First-principles data

Compound & Symmetry & System & Theory & Remark & Mean in-plane stress, positive in tension [GPa] \\
\hline
wurtzite-derived MgGeN$_{2}$ & - & biaxial ε$_{∥}$ = +1.5%, (001) plane & PBEsol & - & 4.711 \\
In$_{2}$SbBi & No. 99 & biaxial ε$_{∥}$ = -2.4%, (110) plane & PBE+D3(BJ) & - & -1.451 \\
SnSi5C2Ge4 & Pm & -1% biaxial strain in the (001) plane & PBEsol & - & -1.907 \\
YAl$_{3}$O$_{6}$ & No. 12 & biaxial ε$_{∥}$ = -3.6%, (001) plane & r2SCAN & - & -14.12 \\
Ru$_{5}$Cu$_{2}$Al$_{7}$ & No. 123 & biaxial ε$_{∥}$ = +1.6%, (001) plane & r2SCAN & - & 5.492 \\
La$_{2}$TaAsO$_{8}$ & No. 8 & -3% (001) biaxial strain, out-of-plane dimension fixed & PBEsol & - & -10.03 \\
Ga$_{3}$AlAs$_{4}$ & No. 156 & +1.5% (0001) biaxial strain, out-of-plane dimension fixed & PBEsol & - & 2.492 \\
SbTe$_{4}$ & No. 124 & biaxial ε$_{∥}$ = -1.5%, (001) plane & PBE & - & -1.310 \\
wurtzite GaN & No. 186 & biaxial ε$_{∥}$ = +3%, (0001) plane & PBEsol & doubtful & 11.14 \\
YCuOS & No. 25 & +2.4% (001) biaxial strain, out-of-plane dimension fixed & PBEsol & doubtful & 6.189 \\
2H-WTe$_{2}$ & - & biaxial ε$_{∥}$ = +1.6%, (0001) plane & rev-vdW-DF2 & - & 2.328 \\
PdAuSn$_{8}$ & No. 21 & biaxial ε$_{∥}$ = +3%, (100) plane & r2SCAN & - & 1.635 \\
Hg2ZnTe3 & C2 & +1% biaxial strain in the (100) plane & PBE & - & 0.077 \\
RbCdSb & No. 129 & +2.4% (001) biaxial strain, out-of-plane dimension fixed & PBEsol & - & 1.257 \\
beta-quartz SiO$_{2}$ & - & +1.6% (10-10) biaxial strain, out-of-plane dimension fixed & PBE & - & 4.764 \\
RbCuAlN$_{2}$ & No. 115 & biaxial ε$_{∥}$ = +1%, (001) plane & PBE & doubtful & 1.226 \\
infinite-layer CaCuO$_{2}$ & - & biaxial ε$_{∥}$ = -4.5%, (100) plane & PBEsol+D3(BJ) & doubtful & -15.52 \\
RuNi & No. 166 & +1.6% (0001) biaxial strain, out-of-plane dimension fixed & LDA & doubtful & 11.08 \\
CuIn$_{4}$AuSn$_{4}$ & No. 5 & biaxial ε$_{∥}$ = +0.75%, (001) plane & PBEsol & - & 0.692 \\
ScAlNb$_{2}$O$_{8}$ & No. 21 & biaxial ε$_{∥}$ = +3.6%, (010) plane & r2SCAN & - & 11.14 \\
GeSiO$_{4}$ & No. 82 & +1.5% (110) biaxial strain, out-of-plane dimension fixed & rigid-ion Morse (force field) & doubtful & 3.695 \\
Ti$_{4}$MoN$_{5}$ & No. 166 & biaxial ε$_{∥}$ = -1%, (0001) plane & PBE & - & -5.237 \\
In$_{2}$Ga$_{8}$As$_{5}$Sb$_{5}$ & No. 8 & biaxial ε$_{∥}$ = -2%, (001) plane & PBEsol & - & -2.272 \\
In$_{2}$GaAlO$_{6}$ & No. 146 & +2.4% (0001) biaxial strain, out-of-plane dimension fixed & PBEsol & - & 10.85 \\
Sb$_{3}$As & No. 166 & biaxial ε$_{∥}$ = -1.5%, (0001) plane & LDA & - & -1.577 \\
parascandolaite (KMgF$_{3}$) & - & biaxial ε$_{∥}$ = +1%, (110) plane & RPBE & - & 1.195 \\
Ti$_{3}$SiO$_{8}$ & No. 12 & +2% (001) biaxial strain, out-of-plane dimension fixed & PBEsol & - & 10.67 \\
Ag$_{2}$InSn & No. 65 & biaxial ε$_{∥}$ = -2%, (010) plane & r2SCAN & - & -2.389 \\
Ag$_{6}$Cu$_{6}$Sn$_{3}$Sb & No. 25 & biaxial ε$_{∥}$ = -1.5%, (001) plane & PBEsol & - & -1.120 \\
Ba$_{2}$CaWS$_{6}$ & No. 87 & +3% (100) biaxial strain, out-of-plane dimension fixed & PBEsol & - & 3.638 \\
rhombohedral RbGeI$_{3}$ & No. 160 & biaxial ε$_{∥}$ = -1.5%, (10-10) plane & PBEsol & - & -0.542 \\
WTeMo2O12 & Cm & -1.5% biaxial strain in the (001) plane, other dimensions held & PBEsol & - & -7.317 \\